Calculated properties

PuPt (space group Cmcm)
functional: r2SCAN
11 component of the elastic stiffness tensor in Voigt notation: 128 GPa
12 component of the elastic stiffness tensor in Voigt notation: 74.2 GPa
13 component of the elastic stiffness tensor in Voigt notation: 91.0 GPa
22 component of the elastic stiffness tensor in Voigt notation: 148 GPa
23 component of the elastic stiffness tensor in Voigt notation: 85.5 GPa
33 component of the elastic stiffness tensor in Voigt notation: 141 GPa

Tb3Cu4Ge4 (space group Immm)
functional: r2SCAN
11 component of the elastic stiffness tensor in Voigt notation: 209 GPa
12 component of the elastic stiffness tensor in Voigt notation: 72.9 GPa
13 component of the elastic stiffness tensor in Voigt notation: 53.9 GPa
22 component of the elastic stiffness tensor in Voigt notation: 186 GPa
23 component of the elastic stiffness tensor in Voigt notation: 53.1 GPa
33 component of the elastic stiffness tensor in Voigt notation: 216 GPa